First-principles data

| Formula | Space group | Theory | ΔE relative to the C222 configuration [meV per atom] |
|---|---|---|---|
| gallium aluminum phosphide Ga₂AlP₃ | I-4m2, no. 119 | GGA-PBE | -0.488 |